First-principles data

PBE gives ordered Sc0.5Al0.5N (P4/mmm) (+2% biaxial strain in (001), no Poisson relaxation) an E(ε) − E(0) of 11.82 meV/atom and an average in-plane normal stress (+ tensile, − compressive) of 9.004 GPa. r2SCAN predicts that Co2CuPtAl4 (P1) (ε_[001] = +0.8%, uniaxial) has a DOS near EF (about ±0.2 eV) of 0.648 states/eV per atom, an E(ε) − E(0) of 0.499 meV/atom and a uniaxial stress (tension positive) of 1.587 GPa.